DFT results

Within HSE06 on r²SCAN geometries, an O atom (bonded to 3 Ga and 1 Zn at 1.92 to 2.14 Å) in low-density amorphous InGaZnO4 (5.53 g/cm³) (quenched, defect-free, sample ID 7) (remark: such values missed their lab check; a learned potential made the glass) is found to have a quadrupole coupling C_Q of ¹⁷O of 4.45 MHz.